Computed values

We ran r2SCAN on HSE06 geometries on C on N's site next to Si on B's site in h-BN [P63/mmc] (at the measured lattice, charge +1, spin 1/2, about Cs symmetry, nucleus: N with 2 B at 1.44 to 1.45 Å and 1 Si at 1.67 Å, 2.76 Å from the atom with the most spin, mean of 2 alike) (remark: in a test radical the isotropic part was over 25% off the all-electron value) and found that its ¹⁴N Fermi contact hyperfine constant is 2.42 MHz and its ¹⁴N dipolar HFCC A_dip (A∥ = A_iso + 2A_dip) is 1.28 MHz.
When the Ga_i-Cd_Ga associate in wurtzite gallium mononitride [P6_3mc, No. 186] (charge +1, spin 1/2, about Cs symmetry, nucleus: N with 4 Ga at 1.94 to 1.95 Å, 4.88 Å from the atom with the most spin) is calculated with DD-PBE0 on HSE06 geometries (remark: this charge is never the stable one), the ¹⁴N Fermi contact hyperfine constant is 3.97 MHz, the ¹⁴N dipolar HFCC A_dip (A∥ = A_iso + 2A_dip) is 0.35 MHz and the site spin magnetisation (Voronoi-cell integration) is 0.008 electrons.
We ran r2SCAN on HSE06 geometries on Ga on Zr's site next to N on O's site in monoclinic ZrO2 [P21/c] (charge -1, spin 1/2, on the O site with 3 Zr at a mean 2.09 Å, about C1 symmetry, nucleus: N with 1 Ga at 1.98 Å and 2 Zr at 2.20 to 2.21 Å, part of the defect and with the most spin) (remark: this charge is never the stable one; in a test radical the isotropic part was over 25% off the all-electron value) and found that its ¹⁴N Fermi contact hyperfine constant is 48.1 MHz and its ¹⁴N dipolar HFCC A_dip (A∥ = A_iso + 2A_dip) is 38.1 MHz.
When the Ge_Al-Ge_Al associate in wurtzite aluminium nitride (charge -1, spin 1/2, about Cs symmetry, nucleus: N with 3 Al at 1.86 to 1.89 Å and 1 Ge at 2.03 Å, 4.34 Å from the atom with the most spin, mean of 2 alike) is calculated with PBEsol on HSE06 geometries (remark: this charge is never the stable one), the ¹⁴N Fermi contact hyperfine constant is 13.9 MHz, the ¹⁴N dipolar HFCC A_dip (A∥ = A_iso + 2A_dip) is 1.58 MHz, the ¹⁴N nuclear quadrupole coupling constant is 1.17 MHz and the site spin magnetisation (Voronoi-cell integration) is 0.035 electrons.
We ran DD-PBE0 on HSE06 geometries on the V_Al-N_O associate in θ-aluminum(III) oxide [C2/m, No. 12] (charge -1, spin 1/2, on the Al site with 4 O at a mean 1.77 Å and the O site with 3 Al at a mean 1.79 Å, about C1 symmetry, nucleus: N with 1 O at 1.35 Å and 2 Al at 1.89 to 2.02 Å, part of the defect and with the most spin) (remark: this charge is never the stable one) and found that its ¹⁴N Fermi contact hyperfine constant is 25.2 MHz, its ¹⁴N dipolar HFCC A_dip (A∥ = A_iso + 2A_dip) is 31.8 MHz, its ¹⁴N nuclear quadrupole coupling constant is -5.87 MHz and its site spin magnetisation (Voronoi-cell integration) is 0.605 electrons.
When the Ta_Hf-N_O associate in hafnium zirconate (HfZrO4) [Pc, No. 7] (polar orthorhombic phase, Hf and Zr in alternate (001) planes, charge -1, spin 1/2, on the O site with 2 Hf and 2 Zr at a mean 2.19 Å, about C1 symmetry, nucleus: N with 1 Ta at 2.03 Å, 2 Zr at 2.09 to 2.19 Å and 1 Hf at 2.21 Å, part of the defect, 2.03 Å from the atom with the most spin) is calculated with r2SCAN on HSE06 geometries (remark: in a test radical the isotropic part was over 25% off the all-electron value), the ¹⁴N Fermi contact hyperfine constant is -1.13 MHz and the ¹⁴N dipolar HFCC A_dip (A∥ = A_iso + 2A_dip) is 0.95 MHz.
When the Al_Si-Al_Si associate in sinoite (disilicon dinitride oxide) (charge +1, spin 3/2, about C1 symmetry, nucleus: N with 1 Si at 1.74 Å and 2 Al at 1.86 to 1.88 Å, with the most spin) is calculated with r2SCAN on HSE06 geometries (remark: in a test radical the isotropic part was over 25% off the all-electron value), the ¹⁴N Fermi contact hyperfine constant is 15.8 MHz and the ¹⁴N dipolar HFCC A_dip (A∥ = A_iso + 2A_dip) is 11.9 MHz.
We ran DD-PBE0 on HSE06 geometries on the Sb_Sn-N_O associate in rutile tin(IV) oxide (charge +1, spin 1/2, about Cs symmetry, nucleus: N with 1 Sb at 2.07 Å and 2 Sn at 2.14 Å, part of the defect and with the most spin) and found that its ¹⁴N Fermi contact hyperfine constant is 31.4 MHz, its ¹⁴N dipolar HFCC A_dip (A∥ = A_iso + 2A_dip) is 41.6 MHz, its ¹⁴N nuclear quadrupole coupling constant is 4.00 MHz and its site spin magnetisation (Voronoi-cell integration) is 0.932 electrons.
We ran DD-PBE0 on HSE06 geometries on the N_O-B_Si associate in zircon-type hafnium(IV) silicate (charge -1, spin 1/2, about Cs symmetry, nucleus: N with 1 B at 1.55 Å and 2 Hf at 2.18 to 2.24 Å, part of the defect and with the most spin) and found that its ¹⁴N Fermi contact hyperfine constant is 24.6 MHz, its ¹⁴N dipolar HFCC A_dip (A∥ = A_iso + 2A_dip) is 38.9 MHz, its ¹⁴N nuclear quadrupole coupling constant is 5.91 MHz and its site spin magnetisation (Voronoi-cell integration) is 0.876 electrons.